{"compound": "PdSe2", "space_group": "Pa-3", "method": "optB88-vdW", "DOS within ~0.4 eV of EF [states/eV per atom]": 0.563}
{"compound": "L12 PtAu₃", "method": "DFT-r2SCAN", "remark": "doubtful", "DOS within ~0.4 eV of EF [states/eV per atom]": 0.376}